Task: estimate the PBE+D3(BJ) result for a two-dimensional crystal of hexagonal InS (P63/mmc) (3-layer slab).
Answer: hole effective mass (harmonic mean over directions) 3.528 m_e

Task: estimate the PBE result for Zn4Sn3GeO12 (Cm) (remark: doubtful).
Answer: hole effective mass (harmonic mean over directions) 2.200 m_e

Task: estimate the rev-vdW-DF2 result for orthorhombic perovskite HfBaS3 (remark: doubtful).
Answer: hole effective mass (harmonic mean over directions) 3.194 m_e

Task: estimate the PBE+D3 result for triclinic Zn4Cd8Se3S5Te4 (P1).
Answer: hole effective mass (harmonic mean over directions) 0.264 m_e

Task: estimate the PBE result for orthorhombic ZnCd2MgS2O2 (Amm2).
Answer: hole effective mass (harmonic mean over directions) 0.448 m_e, Hill shear modulus 18.19 GPa, Young's modulus (Voigt–Reuss–Hill average) 50.17 GPa, frequency of the highest optical mode at Γ in the computed cell 523.0 1/cm, ΔE_mix vs. Amm2 MgCd2ZnO4 and Amm2 MgCd2ZnS4 -2.188 meV per atom and Voigt-Reuss-Hill Poisson ratio ν_VRH 0.379

Q: What does revTPSS give for a two-dimensional crystal of As2Se2S?
A: The hole effective mass (harmonic mean over directions) is 0.390 m_e.

Q: What does PBEsol give for monoclinic Zn4MgO5 (Cm)?
A: The hole effective mass (harmonic mean over directions) is 0.560 m_e.

Q: What does PBE give for tetragonal GeSc2S4 (I-4m2)?
A: The hole effective mass (harmonic mean over directions) is 0.227 m_e.